Calculated properties

germanium (100)-(2×1) with a single hydrogen on each dimer atom, after 0.8 H per nm² are replaced by fluorine (surface area of 1.28 nm² per cell) was studied in r²SCAN+rVV10 (remark: from a provisional projection), where its pre-modification mean ICOHP of the Ge-Ge back bonds that survive, at surface Ge that becomes bonded to 1 added F equals -5.07 eV and its ICOHP_avg,after of retained Ge–Ge back bonds for surface Ge coordinated by 1 added F equals -5.13 eV.